DFT results

| crystal | case | theory | remark | net Bader charge of the germanium atom under attack [e] | AIM charge on the departing sulfur atom [e] | AIM charge on the sulfur atom from the reactant molecule [e] | partial charge (Bader) on the transferred H [e] |
|---|---|---|---|---|---|---|---|
| amorphous GeS2 | reaction Ge-S + H2S → Ge-SH + H-S of one molecule with one Ge-S bond, at one 2.42 Å bond picked for a low product, with the attacked Ge bonded to 2 S, and the leaving S to 2 Ge at an angle of 89° to the bond, at the transition state | r2SCAN+rVV10 | a learned potential made the glass; leaves out any barrier to the bond's final parting | 0.88 | -0.65 | -0.29 | 0.23 |